DFT results

Cd2SnGeAs4 (space group I-42m, tetragonal) by PBEsol → elastic constant C33 82.67 GPa, elastic constant C44 31.99 GPa, Poisson's ratio (Hill average) 0.320, longitudinal speed of sound in a polycrystal 3.971 km/s, transverse speed of sound in a polycrystal 2.043 km/s, elastic Debye temperature 228.6 K
PbTa2O6 (space group P4/mmm), +0.75% uniaxial strain along [001] by r2SCAN → volume 13.9 Å³/atom
Rb2NbSeCl5 (space group I4mm, tetragonal) by r2SCAN → mean electronic relative permittivity 3.359, long-wavelength refractive index (mean over directions) 1.833
K2GaF5 (space group P4/mmm, tetragonal) by HSE06 (remark: doubtful) → hole mass (harmonic mean over directions) 4.399 m_e